DFT results

| formula | symmetry | method | enthalpy of formation [eV/atom] |
|---|---|---|---|
| strontium trisulfide (SrS3) | #41 | LAK | -1.27 |